Computed values

r2SCAN+rVV10 run on O-site N in free-standing BiOCl single layer (remark: such values missed their lab check) finished: ε(1-/2+) − E_v = 0.57 eV, E_c − ε(1-/2+) = 2.63 eV, vacuum-aligned ε(+2/-1) = -7.14 eV
HSE06 run on sinoite (Si2N2O), Al_Si, lowest-energy configuration for each charge state (remark: not checked against measurements) finished: ε(0/1+) − E_v = 0.04 eV, pressure coefficient of the (+1/0) transition level relative to the valence band maximum = 10 meV/GPa, d(E_C − E_T)/dp, +1/0 level = 48 meV/GPa
r2SCAN run on a-In-Zn-O (In:Zn = 5:1) containing an O_i defect, site that at defect charge 0 hosts a peroxo group, with two O–In bonds of 2.11 and 2.17 Å from one O and two of 2.12 and 2.16 Å from the other (remark: a learned potential made the glass; not checked against measurements, and a related check on crystals missed; one site in one model; includes a lasting rearrangement of the glass) finished: ε(2-/0) − E_v = 0.65 eV
HSE06 on r2SCAN geometries run on extra molybdenum atom in amorphous SiO2 with an OH content of one group per six Si atoms, energetically preferred site of each cell, arithmetic mean over cells (remark: not checked against measurements; the glass is a bond-switching model) finished: ε(2+/3+) − E_v = 1.34 eV, ε(1+/2+) − E_v = 2.62 eV, ε(0/1+) − E_v = 4.13 eV